Calculated properties

r2SCAN predicts that WIr2 (C2/m) has an average DOS within approximately ±0.2 eV of the Fermi level of 0.795 states/eV per atom, a G_VRH of 180.1 GPa, a Hill-averaged Young's modulus of 462.7 GPa, a Poisson's ratio (Hill) of 0.285, a longitudinal wave speed c_L in a polycrystal of 5.282 km/s and an aggregate shear-wave velocity V_S of 2.897 km/s.

PBEsol gives Zn3Mg3S5Se (P1, triclinic) (-2.4% axial strain in the [100] direction) an atomic volume of 21.2 Å3/atom.

PBEsol gives antifluorite Rb2O (Fm-3m, cubic) a Poisson's ratio (Hill) of 0.337, a longitudinal wave speed c_L in a polycrystal of 3.135 km/s, an aggregate shear-wave velocity V_S of 1.555 km/s and a θ_D from the mean sound velocity of 177.6 K.

PBEsol predicts that Cu3Pt4Mn2Fe3 (P2/m, monoclinic) has a mean Cu-site bond distance (CN = 12) of 2.634 Å.

r2SCAN gives V5S6 (P-31c, trigonal) an atomic volume of 14.3 Å3/atom.

vdW-DF gives GaPd8Mn2 (C2/m, monoclinic) (remark: not the ground state) an average DOS within approximately ±0.4 eV of the Fermi level of 0.593 states/eV per atom, a spin polarization near the Fermi level of 3.84 % and a maximum site-projected spin moment of 3.833 μB.

r2SCAN predicts that Ru2CaS5O (Cm, monoclinic) (+2% axial strain in the [100] direction) has an atomic volume of 16.8 Å3/atom.

r2SCAN gives FeSnAl (I4mm) an E_form of 0.17 eV per atom.

optB86b-vdW gives C8H6N2O2S4 (P-1, triclinic) (at 0.5 gigapascals) a CBM effective mass of 0.97 mₑ.

rev-vdW-DF2 gives Bi2GeO5 (Cmc21, orthorhombic) (+3% equibiaxial strain in (001)) a theoretical direct band gap of 2.580 eV. Experimentally, Bi2GeO5 (orthorhombic, Cmc21) has an optical gap of 3.35 eV (powder, nanostructure, from absorption edge near 370 nm, nanosheet microflowers, UV-vis diffuse reflectance).

HSE06 predicts that Cd4ZnSe5 (I-4) has a theoretical direct band gap of 1.619 eV and a directionally averaged hole effective mass (harmonic mean) of 0.266 mₑ.

r2SCAN gives NbMoRuCo (F-43m) (+2.4% uniaxial strain along [111]) (remark: doubtful) a total energy per atom referenced to zero strain of 6.824 meV atom⁻¹ and a tension-positive uniaxial stress of 6.103 GPa.